With DFT-r2SCAN, we obtain for an In atom (bonded to 6 O; 3.86 Å from the defect) at interstitial H (charge -1; as a hydroxyl; nearest metals In at 2.5 Å, In at 2.6 Å, In at 2.7 Å, Ga at 2.8 Å and Ga at 3.1 Å) in amorphous oxide of In and Ga in the atomic ratio 2:1 (remark: such values missed their lab check, which had only other elements; a learned potential made the glass; metals trap two of the electrons, and in HSE06 such forms are almost never as stable as charge +1; includes a lasting rearrangement of the glass) a ¹¹⁵In quadrupole coupling C_Q (eQV_zz/h) of 203 MHz and a η (EFG) of 0.43.

Calculations on an In atom (bonded to 6 O; 3.74 Å from the defect) at interstitial H (charge -1; as H on metal; nearest metals Zn at 1.6 Å, In at 1.9 Å, Ga at 2.5 Å, Ga at 3.0 Å and Ga at 3.4 Å) in non-crystalline In–Ga–Zn oxide with [In]:[Ga]:[Zn] = 1:1:2 with DFT-r2SCAN (remark: such values missed their lab check, which had only other elements; a learned potential made the glass; usually not the lowest form at this charge; includes a lasting rearrangement of the glass) yield a ¹¹⁵In quadrupole coupling C_Q (eQV_zz/h) of 135 MHz and a η (EFG) of 0.48.

Calculations on an In atom (with a share of the trapped electrons; neighbours O at 2.14, 2.24, 2.24, 2.32 and 2.35 Å; nearest metal In at 2.93 Å; 2.67 Å from the defect) at interstitial H (charge -1; as a hydroxyl; nearest metals In at 2.5 Å, In at 2.7 Å, In at 2.8 Å, Ga at 2.8 Å and Ga at 2.9 Å) in non-crystalline In–Ga–Zn oxide with [In]:[Ga]:[Zn] = 10:1:1 with LAK on r2SCAN geometries (remark: such values missed their lab check, which had only other elements; a learned potential made the glass; it may ionize in a larger cell; metals trap two of the electrons, and in HSE06 such forms are almost never as stable as charge +1) yield a ¹¹⁵In quadrupole coupling C_Q (eQV_zz/h) of -198 MHz and a η (EFG) of 0.52.

Calculations on an In atom (bonded to 5 O; 2.51 Å from the defect) at interstitial H (charge -1; as a hydroxyl; nearest metals Zn at 2.4 Å, Zn at 2.4 Å, Zn at 2.4 Å, Zn at 2.4 Å and In at 2.5 Å) in amorphous oxide of In and Zn in the atomic ratio 1:2 with HSE06 on r2SCAN geometries (remark: such values missed their lab check, which had only other elements; a learned potential made the glass; it may ionize in a larger cell; metals trap two of the electrons, and in HSE06 such forms are almost never as stable as charge +1) yield a ¹¹⁵In quadrupole coupling C_Q (eQV_zz/h) of 326 MHz.

Calculations on an In atom (bonded to 6 O; 2.65 Å from the defect) at interstitial H (charge +1; as a hydroxyl; nearest metals Ga at 2.4 Å, Ga at 2.6 Å, Ga at 2.6 Å, In at 2.6 Å and In at 2.9 Å) in non-crystalline In–Ga–Zn oxide with [In]:[Ga]:[Zn] = 3:2:1 with LAK on r2SCAN geometries (remark: such values missed their lab check, which had only other elements; a learned potential made the glass) yield a ¹¹⁵In quadrupole coupling C_Q (eQV_zz/h) of 200 MHz.

Calculations on an In atom (neighbours O at 2.07, 2.12, 2.15 and 2.18 Å; H at 1.84 Å; nearest metal Zn at 3.23 Å; 1.84 Å from the defect) at an O vacancy holding two H (charge 0; as two H on metals; the missing O was bonded to 3 In and 1 Zn; nearest metals In at 2.0 Å, In at 2.1 Å, In at 2.4 Å, Zn at 2.7 Å and In at 3.3 Å) in amorphous oxide of In and Zn in the atomic ratio 2:1 with LAK on r2SCAN geometries (remark: such values missed their lab check, which had only other elements; a learned potential made the glass) yield a ¹¹⁵In quadrupole coupling C_Q (eQV_zz/h) of -65 MHz and a η (EFG) of 0.55.

Calculations on an In atom (bonded to 5 O; to 6 O without the defect; 2.47 Å from the defect) at an O vacancy holding one H (charge +1; as H on metal; the missing O was bonded to 3 In and 1 Ga; nearest metals In at 2.1 Å, Ga at 2.2 Å, In at 2.2 Å, In at 2.5 Å and In at 3.4 Å) in amorphous oxide of In and Ga in the atomic ratio 3:1 with DFT-r2SCAN (remark: such values missed their lab check, which had only other elements; a learned potential made the glass) yield a ¹¹⁵In quadrupole coupling C_Q (eQV_zz/h) of -247 MHz and a η (EFG) of 0.74.

Calculations on an In atom (bonded to 6 O; to 5 O without the defect; 2.61 Å from the defect) at interstitial H (charge -1; as a hydroxyl; nearest metals Ga at 2.6 Å, In at 2.6 Å, In at 2.6 Å, Ga at 3.1 Å and In at 3.2 Å) in amorphous oxide of In and Ga in the atomic ratio 1:1 with LAK on r2SCAN geometries (remark: such values missed their lab check, which had only other elements; a learned potential made the glass; it may ionize in a larger cell; metals trap two of the electrons, and in HSE06 such forms are almost never as stable as charge +1; includes a lasting rearrangement of the glass) yield a ¹¹⁵In quadrupole coupling C_Q (eQV_zz/h) of 187 MHz.

Calculations on an In atom (bonded to 5 O; 3.82 Å from the defect) at an O vacancy (charge +2; the missing O was bonded to 3 In and 1 Zn; nearest metals In at 2.0 Å, Zn at 2.3 Å, In at 2.4 Å, In at 2.7 Å and In at 3.5 Å) in amorphous oxide of In and Zn in the atomic ratio 1:3 with LAK on r2SCAN geometries (remark: such values missed their lab check, which had only other elements; a learned potential made the glass; includes a lasting rearrangement of the glass) yield a ¹¹⁵In quadrupole coupling C_Q (eQV_zz/h) of 283 MHz.

With HSE06 on r2SCAN geometries, we obtain for an In atom (bonded to 5 O; 2.91 Å from the defect) at interstitial H (charge +1; as a hydroxyl; nearest metals In at 2.6 Å, In at 2.7 Å, In at 2.8 Å, In at 2.9 Å and Ga at 3.1 Å) in amorphous In-Ga-Zn oxide (In:Ga:Zn = 4:2:3) (remark: such values missed their lab check, which had only other elements; a learned potential made the glass) a ¹¹⁵In quadrupole coupling C_Q (eQV_zz/h) of -136 MHz.

Calculations on an In atom (bonded to 5 O; to 6 O without the defect; 2.60 Å from the defect) at an O vacancy (charge +2; the missing O was bonded to 4 In; nearest metals In at 2.6 Å, In at 2.7 Å, In at 2.7 Å, In at 2.8 Å and Zn at 3.4 Å) in amorphous In-Zn oxide (In:Zn = 1:1) with HSE06 on r2SCAN geometries (remark: such values missed their lab check, which had only other elements; a learned potential made the glass; includes a lasting rearrangement of the glass) yield a ¹¹⁵In quadrupole coupling C_Q (eQV_zz/h) of -335 MHz.

Calculations on an In atom (bonded to 6 O; 3.85 Å from the defect) at interstitial H (charge -1; as H on metal; nearest metals In at 1.8 Å, In at 2.0 Å, Ga at 3.2 Å, Zn at 3.3 Å and Ga at 3.5 Å) in amorphous In-Ga-Zn oxide (In:Ga:Zn = 3:1:1) with HSE06 on r2SCAN geometries (remark: such values missed their lab check, which had only other elements; a learned potential made the glass; usually not the lowest form at this charge; the sign means little, as η is near 1) yield a ¹¹⁵In quadrupole coupling C_Q (eQV_zz/h) of -163 MHz.